Q: What does r²SCAN on HSE06 geometries give for a sulfur-for-nitrogen substitution complexed with a silicon-for-aluminum substitution (S_N–Si_Al) in wurtzite aluminum nitride (charge +1, spin 1/2, about Cs symmetry, nucleus: Al with 4 N at 1.88 to 1.94 Å, 2.65 Å from the atom with the most spin, mean of 2 alike) (remark: the isotropic part lacks core polarization)?
A: The isotropic ²⁷Al hyperfine coupling a is -13.5 MHz and the axial ²⁷Al hyperfine coupling b (A∥ = a + 2b) is 5.24 MHz.

Q: What does PBEsol on HSE06 geometries give for C on O's site next to Ge on Al's site in α-Al2O3 (R-3c) (charge 0, spin 1/2, about C1 symmetry, nucleus: Al with 5 O at 1.88 to 2.03 Å and 1 C at 1.91 Å, 1.91 Å from the atom with the most spin) (remark: the isotropic part lacks core polarization)?
A: The isotropic ²⁷Al hyperfine coupling a is -20.7 MHz and the axial ²⁷Al hyperfine coupling b (A∥ = a + 2b) is 2.02 MHz.